InGaO3 (Cm), +1.5% uniaxial strain along [010] by HSE06@PBE -> theoretical smallest direct gap 2.851 eV [experiment: unstrained InGaO3 (β-Ga2O3 type, C2/m): band gap 3.3 eV (approximate)]
In2GaAlN4 (Pmm2) by PBEsol -> theoretical smallest direct gap 0.353 eV
tetragonal Na₂MgZnAs₂ (P4̄m2), +1% biaxial strain in the (001) plane by LDA -> theoretical smallest direct gap 0.397 eV
molybdomenite (PbSeO₃), +1.6% biaxial strain in the (001) plane, other dimensions held by rVV10 -> theoretical smallest direct gap 2.664 eV [experiment: unstrained PbSeO3 (P21/m): band gap 3.17 eV]